PBE0-D3(BJ)//ωB97X-D3(BJ) gives the electron-induced dipolar dissociation of gaseous HfI2 into I⁻ and HfI⁺ (remark: not checked against measurements) a minimum energy thermochemically required for the reaction at 0 K of 7.63 eV. PBE0-D3(BJ)//ωB97X-D3(BJ) predicts that the gas-phase dissociative ionization e⁻ + AlH(NMe2)2 → Al(NMe2)2⁺ + H + 2 e⁻ (remark: not checked against measurements) has a minimum energy thermochemically required for the reaction at 0 K of 9.87 eV. PBE0-D3(BJ)//ωB97X-D3(BJ) predicts that the gas-phase dissociative electron attachment e⁻ + GeMe3(Me-amd) → GeMe2(Me-amd)⁻ + CH3 (Me-amd: N,N'-dimethylacetamidinato) (remark: not checked against measurements) has a minimum energy thermochemically required for the reaction at 0 K of 1.69 eV. B2GP-PLYP-D3(BJ)//ωB97X-D3(BJ) predicts that the Mo⁻ + C2H4 channel in DEA to Mo(C2H4) in the gas phase (remark: not checked against measurements) has a minimum energy thermochemically required for the reaction at 0 K of 0.31 eV. B2GP-PLYP-D3(BJ)//ωB97X-D3(BJ) predicts that the electron-impact fragmentation of Ni(CO)3(PH3) gas into the anion Ni(CO)2(PH3)⁻ and the cation CO⁺ (remark: not checked against measurements; spin-contaminated) has a minimum energy thermochemically required for the reaction at 0 K of 15.43 eV. ωB97M-V//ωB97X-D3(BJ) gives the gas-phase dissociative ionization e⁻ + SrCp2 → SrCp⁺ + Cp + 2 e⁻ (remark: not checked against measurements) a minimum energy thermochemically required for the reaction at 0 K of 8.68 eV. ωB97M-V//ωB97X-D3(BJ) gives e + MgH(NH2) → NH2 + MgH+ + 2e (dissociative ionization, gas phase) (remark: not checked against measurements) a minimum energy thermochemically required for the reaction at 0 K of 10.54 eV. ωB97M-V//ωB97X-D3(BJ) gives the gas-phase dissociative ionization e⁻ + Hf(MeCp)(NMe2)2 → Hf(MeCp)(NMe2)⁺ (rearranged) + NMe2 + 2 e⁻ (remark: not checked against measurements) a minimum energy thermochemically required for the reaction at 0 K of 9.34 eV. CCSD(T)//ωB97X-D3(BJ) predicts that the gas-phase dissociative electron attachment e⁻ + Si(allyl)F3 → SiF3⁻ + allyl (remark: not checked against measurements) has a minimum energy thermochemically required for the reaction at 0 K of 1.26 eV. r²SCAN-D4//ωB97X-D3(BJ) gives dissociative electron attachment to gas-phase OsO3F2 yielding F⁻ and OsO3F (remark: not checked against measurements) a minimum energy thermochemically required for the reaction at 0 K of 0.10 eV. r²SCAN-D4//ωB97X-D3(BJ) predicts that the gas-phase dissociative electron attachment e⁻ + SbH2Me → SbH2⁻ + CH3 (remark: not checked against measurements) has a minimum energy thermochemically required for the reaction at 0 K of 0.90 eV. B2GP-PLYP-D3(BJ)//ωB97X-D3(BJ) gives the gas-phase dissociative electron attachment e⁻ + GeF(dmamp) → GeF + dmamp⁻ (dmamp: 1-dimethylamino-2-methyl-2-propoxo) (remark: not checked against measurements) a minimum energy thermochemically required for the reaction at 0 K of 2.92 eV.